DFT results

- RbBrF4 [I4/mcm]: r2SCAN net magnetic moment μ 0.00 μ_B/atom
- KAgZnS2 [Cmme]: r2SCAN+rVV10 net magnetic moment μ 0.00 μ_B/atom
- YbNi4In [F-43m]: r2SCAN net magnetic moment μ 0.13 μ_B/atom
- NaAgHgO<sub>2</sub> [I4mm, No. 107]: r2SCAN net magnetic moment μ 0.00 μ_B/atom
- RbMn<sub>2</sub>AsPo [I4mm, No. 107]: PBEsol net magnetic moment μ 0.00 μ_B/atom
- La<sub>2</sub>TcFeSi<sub>2</sub> [P-4m2, No. 115]: r2SCAN+rVV10 (remark: the magnetic order is undecided) net magnetic moment μ 0.33 μ_B/atom
- Cs<sub>3</sub>Fe<sub>2</sub>Cl<sub>9</sub> [P6<sub>3</sub>/mmc, No. 194]: r2SCAN+U+rVV10 net magnetic moment μ 0.00 μ_B/atom
- Hf<sub>2</sub>Ni<sub>2</sub>Sn [P4<sub>2</sub>/mnm, No. 136]: r2SCAN net magnetic moment μ 0.00 μ_B/atom